Calculated properties

We ran GGA-PBEsol on In2GaAl3N6 [Cm] and found that its computed largest eigenvalue gap in the neighborhood of the Fermi level is 1.593 eV and its computed highest occupied to lowest unoccupied eigenvalue gap is 1.593 eV.

When AlB5N6 [Cm] is calculated with PBE+D3, the computed largest eigenvalue gap in the neighborhood of the Fermi level is 4.611 eV and the computed highest occupied to lowest unoccupied eigenvalue gap is 4.611 eV.

When a neutral Ge vacancy in GeSi2O6 [C2] (36-atom cell) is calculated with WC, the computed largest eigenvalue gap in the neighborhood of the Fermi level is 3.480 eV and the computed highest occupied to lowest unoccupied eigenvalue gap is 0.324 eV.

When Te substituting for S (site 2 of 5) in ordered Cd0.4Hg0.2Zn0.4S [Cm] (sublattice concentration 1/15) is calculated with HSE06@PBE, the computed largest eigenvalue gap in the neighborhood of the Fermi level is 1.561 eV and the computed highest occupied to lowest unoccupied eigenvalue gap is 1.561 eV.

We ran GGA-PBE on Na substituting for Li in NaCl-type LiH (sublattice concentration 1/27) and found that its computed largest eigenvalue gap in the neighborhood of the Fermi level is 3.075 eV and its computed highest occupied to lowest unoccupied eigenvalue gap is 3.075 eV.

We ran vdW-DF-cx on P substituting for O in anatase-type SnO2 (sublattice concentration 1/20) and found that its computed largest eigenvalue gap in the neighborhood of the Fermi level is 0.358 eV and its computed highest occupied to lowest unoccupied eigenvalue gap is 0.358 eV. Experiment gives undoped SnO2 (tetragonal) a band gap of 3.6 eV (bulk value).

We ran r²SCAN on a neutral vacancy on the N sublattice (next to 2 In and 4 Sc) in ordered Sc0.4In0.4Al0.2N [C2/m] (30-atom supercell) and found that its computed largest eigenvalue gap in the neighborhood of the Fermi level is 0.753 eV and its computed highest occupied to lowest unoccupied eigenvalue gap is 0.000 eV.

When a neutral vacancy on the Al sublattice in alpha-NaAlO2 (biaxial ε∥ = +1.2%, (0001) plane in the ordered lattice's basis, cell size 28 atoms) is calculated with HSE03, the computed largest eigenvalue gap in the neighborhood of the Fermi level is 4.605 eV, the computed highest occupied to lowest unoccupied eigenvalue gap is 0.475 eV, the total spin magnetic moment of the cell is 3 μB and the highest spin moment of any atom is 0.398 μB.